HSE06 run on quartz (silica) [No. 154], H–C defect pair (Hᵢ–C_Si), charge 0, spin 1/2, about C1 symmetry, nucleus: O with 1 C at 1.37 Å and 1 Si at 1.65 Å, 1.37 Å from the atom with the most spin (remark: this charge is never the stable one) finished: site-projected net spin of p character (PAW sphere) = 0.061 electrons
HSE06 (relaxed in HSE06) run on V_O filled by one H in amorphous In-Zn-O, In:Zn = 5:1 (remark: a learned potential made the glass; not checked against measurements; only 10 of 21 sites gave a value; in r2SCAN it would probably ionise first at most sites) finished: standard deviation over sites of the lowest single-hop migration barrier for H moving between metal atoms, charge state +1 = 0.60 eV
rev-vdW-DF2//r2SCAN+rVV10 run on bare Pt(111), MoO2Cl2 adsorbed on a full inhibitor layer of ethanol (bound by EtOH → C2H5O* + ½ H2; 4.2 per nm²), 1.67 nm² cell (remark: not checked against measurements; the reference layer relaxed to a lower form) finished: molecular E_ads, negative for exothermic adsorption = -0.36 eV
r2SCAN ΔSCF on r2SCAN+rVV10 geometries run on bare Ru(0001) surface, S atom (in C6H13S; bonded to C, and to 3 Ru of the surface) of reacted HexSH (split into C6H13S (on Ru) and H (on Ru)), 0.99 nm⁻² coverage (remark: its lab check passed, but had no case like this; other products may be lower) finished: binding energy E_b of the sulfur 2p3/2 level with respect to the Fermi energy after calibration to one experimental line = 162.74 eV
r2SCAN+rVV10 run on amorphous Ta₂O₅ with 4.7 OH per 100 Å² of surface, reaction Ru(chd)(CO)3 → Ru(chd)(CO)2* + CO (Ru(chd)(CO)3 = tricarbonyl(1,3-cyclohexadiene)ruthenium), A = 1.27 nm² per cell (remark: this method missed its lab check on barriers; a lower path may exist; one patch of a glass that a learned potential made; the slab has a lower form) finished: activation barrier from the adsorbed state = 1.62 eV, transition-state energy referenced to the reactants at infinite separation = 0.51 eV
ωB97X-D3(BJ) run on gaseous AlH2Et, name: ethyldihydridoaluminium finished: Hirshfeld atomic charge of Al = 0.52 e, Hirshfeld charge on each terminal H atom bonded to the central Al = -0.17 e, Hirshfeld charge of the ethyl ligand = -0.18 e
r²SCAN run on a-In₂O₃, O atom (bonded to 3 In; 3.30 Å from the defect) at an O vacancy holding one H (charge -1; as H on metal; the missing O was bonded to 3 In; nearest metals In at 1.4 Å, In at 1.9 Å, In at 2.3 Å, In at 3.1 Å and In at 3.8 Å) (remark: not checked against measurements; a learned potential made the glass; metals trap two of the electrons, and in HSE06 such forms are almost never as stable as charge +1; without the cell's charged background, about 0.2 eV higher per unit of positive charge; with the core hole its sign may differ) finished: O 1s BE shift (initial state only) vs. mean O BE of the defect-free film = -0.49 eV, initial-state contribution to the O 1s binding energy shift, referenced to the same atom with no defect present = -0.09 eV
DD-PBE0 on HSE06 geometries run on baddeleyite-type hafnia, H–Ti defect pair (Hᵢ–Ti_Hf), charge 0, spin 1/2, about C1 symmetry, nucleus: O with 1 H at 1.80 Å, 2 Hf at 2.05 to 2.11 Å and 1 Ti at 2.09 Å, 2.09 Å from the atom with the most spin finished: ¹⁷O A_iso = 3.27 MHz, uniaxial hyperfine constant b of the oxygen-17 nucleus (A∥ = a + 2b) = -1.83 MHz, C_Q(¹⁷O) = -1.05 MHz, Voronoi spin population of the atom = 0.013 electrons
RPBE//rev-vdW-DF2 run on reaction Ta(N(CH3)2)5* → Ta(CH3NCH2)(N(CH3)2)4* + H* on N-terminated ε-TaN(10-11) finished: transition-state energy referenced to the vapour-phase reactant = 1.14 eV
CCSD(T)//ωB97X-D3(BJ) run on the gas-phase dissociation CHFBr2 → CFBr2 + H (remark: not checked against measurements) finished: bond strength (BDE, 0 K) = 4.11 eV
RPBE on rescaled r2SCAN geometries run on molybdenum [No. 229], bound vacancy–nitrogen pair, nitrogen with 5 Mo in its first coordination shell (remark: not checked against measurements) finished: vacancy trapping energy of interstitial nitrogen neglecting zero-point energy (positive when trapping is favorable) = 1.84 eV, E_b(N–vacancy) for interstitial N (positive = bound, incl. r²SCAN ZPE) = 1.84 eV
HSE06 run on Sn replacing one Ge atom in isolated 1L puckered GeSe (remark: not checked against measurements) finished: formation energy when neutral (from α-Sn and diamond-structure Ge) = -0.38 eV
RPBE//rev-vdW-DF2 run on surface reaction Mo(PF₃)₅_ads → Mo(PF₃)₄_ads + PF₃_ads on tetragonal MoSi₂(112), Si termination finished: intrinsic activation energy of the surface step, from the adsorbed reactant = 1.07 eV
r2SCAN+rVV10 run on InMe3 adsorbed on β-Si3N4(0001) with 6.0 OH and 6.0 NH per nm², molecularly adsorbed at 0.67 per nm² (remark: the surface is metastable, as it has a lower form) finished: shortest In_ads–O_surf bond distance = 2.40 angstrom, largest adsorption-induced change in In-C bond length = 0.021 angstrom
ωB97X-D3(BJ) run on gaseous SiF2(OEt)⁺, singlet, cation of: ethoxodifluorosilicon finished: E_ZPE = 2.134 eV
harmonic transition-state theory on RPBE//rev-vdW-DF2 run on reaction Rh(CH2CHCHCH)(Cp)* → Rh(Cp)* + CH2CHCHCH* on Rh(111) finished: log10(k_f/s⁻¹) at 200 °C = 11.5, log10(k_f/s⁻¹) at 300 °C = 11.7, log10(k_f/s⁻¹) at 400 °C = 11.9, log10 k_b (s⁻¹ per site, unit coverages) at 300 °C = 9.8
ωB97M-V//ωB97X-D3(BJ) run on gaseous Mo(NtBu)(NMe2), name: (tert-butylimido)(dimethylamido)molybdenum finished: energy of the relaxed anion relative to the anion at the neutral geometry = -0.06 eV
r²SCAN run on nitrogen vacancy near the Si₃N₄/Si(001) interface, 2.1 Å into the amorphous Si3N4 from interface 1, total charge +1, reaction: among the atoms of the N vacancy + H2, a step that breaks Si-Si and H-H and forms Si-H and Si-H (remark: one path at one site in one model; a more direct path may be much lower; not checked against measurements) finished: E_a (forward) = 1.22 eV, back-reaction barrier, E_b,rev = 2.33 eV
B2GP-PLYP-D3(BJ)//ωB97X-D3(BJ) run on gas-phase dissociative electron attachment e⁻ + TiCpBr → TiCp⁻ + Br (remark: not checked against measurements; a ground state's spin is unsure) finished: thermochemical threshold E_th(0 K) = 4.46 eV
rev-vdW-DF2 run on reaction HCN(a) → CH(a) + N(a) on PtSi(011), Si termination, b < a < c axis convention (remark: not checked against measurements; the surface itself rearranges) finished: ΔE_r (each adsorbed species calculated separately) = 1.55 eV
LAK + Boltzmann transport with a constant mean free path run on intermetallic LaPdPb [No. 189], r²SCAN geometry (remark: not checked against measurements) finished: transverse orbital magnetoresistance Δρ/ρ at Bλ = 100 T nm (averaged over three axes) = 0.94 %, transverse orbital magnetoresistance Δρ/ρ at Bλ = 1000 T nm (averaged over three axes) = 49 %, longitudinal Lorentz-force magnetoresistance Δρ/ρ_0 (three-axis mean, B × mean free path = 100 T nm) = 0.14 %, longitudinal Lorentz-force magnetoresistance Δρ/ρ_0 (three-axis mean, B × mean free path = 1000 T nm) = 3.0 %
optB88-vdW//rev-vdW-DF2 run on aluminum adlayer on RhAl(110) with mixed Al/Rh termination, in-plane cell area 1.01 nm² (remark: not checked against measurements) finished: E_f per adsorbate at 1.0 nm⁻² (average, referenced to bulk Al) = -0.64 eV, E_f per adsorbate at 4.0 nm⁻² (average, referenced to bulk Al) = -0.57 eV, E_f per adsorbate at 11.9 nm⁻² (average, referenced to bulk Al) = -0.43 eV, E_f per adsorbate at 13.8 nm⁻² (average, referenced to bulk Al) = -0.39 eV, E_f per adsorbate at 15.8 nm⁻² (average, referenced to bulk Al) = -0.35 eV
HSE06 on r2SCAN geometries run on amorphous In-Ga oxide (In:Ga = 3:1), O atom (bonded to 1 In and 2 Ga; 2.99 Å from the defect) at an O vacancy (charge 0; the missing O was bonded to 4 In; nearest metals In at 1.8 Å, In at 2.2 Å, In at 2.3 Å, In at 2.4 Å and Ga at 3.6 Å) (remark: such values missed their lab check; a learned potential made the glass) finished: NQCC C_Q for ¹⁷O = 6.26 MHz
a collision-limit estimate on ωB97M-V//PBE0-D3(BJ) run on gas-phase reaction Fe(cod)(CO)3 → Fe(cod)(CO)2 + CO, cod: 1,5-cyclooctadiene (remark: not checked against measurements; unsure, as CCSD(T) disagrees) finished: maximum possible log10 k∞ at 200 °C, k∞ in s⁻¹ = 8.0, maximum possible log10 k∞ at 300 °C, k∞ in s⁻¹ = 9.9, maximum possible log10 k∞ at 400 °C, k∞ in s⁻¹ = 11.2